According to r²SCAN+rVV10, Sm<sub>2</sub>Se<sub>2</sub>S (space group Pnma, orthorhombic) has an E<sub>form</sub> of -2.31 eV per atom.